## B2TeO6 [P21/c]
r2SCAN results
high-frequency dielectric constant: 3.13
lowest zone-center optical phonon frequency: 86 1/cm
highest Γ-point phonon frequency including LO–TO splitting: 1455 1/cm
average frequency of the IR-active modes: 358 1/cm

## NdTiNbO6 [P212121]
r2SCAN results
high-frequency dielectric constant: 5.36
lowest zone-center optical phonon frequency: 55 1/cm
highest Γ-point phonon frequency including LO–TO splitting: 857 1/cm
average frequency of the IR-active modes: 118 1/cm

## SrZrN2 [P63/mmc]
r2SCAN results
high-frequency dielectric constant: 8.70
minimum optical vibrational frequency: 68 1/cm
highest Γ-point phonon frequency including LO–TO splitting: 605 1/cm
refractive index for light polarised along the slowest principal axis: 2.97
max. principal BEC of Zr: 6.36 e

## KNa3Cl4 [Pm-3m]
r2SCAN results
high-frequency dielectric constant: 2.38

## V2O5 [Pmc21]
r2SCAN results
high-frequency dielectric constant: 5.08
lowest zone-center optical phonon frequency: 61 1/cm
highest Γ-point phonon frequency including LO–TO splitting: 1083 1/cm
average frequency of the IR-active modes: 244 1/cm
lab value: V2O5 (Pmmn): electronic permittivity = 4

## KAg2SbS4 [I-42m]
r2SCAN results
high-frequency dielectric constant: 6.08

## CsClO2 [Cmcm]
r2SCAN results
high-frequency dielectric constant: 2.60

## PbICl3 [C2/m]
r2SCAN results
high-frequency dielectric constant: 4.35

## ZnSO4 [Cmcm]
r2SCAN results
high-frequency dielectric constant: 2.93

## ScP2O6F [I-42d]
PBEsol results
high-frequency dielectric constant: 2.73
lowest zone-center optical phonon frequency: 60 1/cm
highest Γ-point phonon frequency including LO–TO splitting: 1304 1/cm

## In(SH)S [Pmn21]
r2SCAN results
high-frequency dielectric constant: 5.50
lowest zone-center optical phonon frequency: 56 1/cm
highest Γ-point phonon frequency including LO–TO splitting: 2415 1/cm
average frequency of the IR-active modes: 135 1/cm

## IrSbTe [P213]
r2SCAN results
high-frequency dielectric constant: 17.70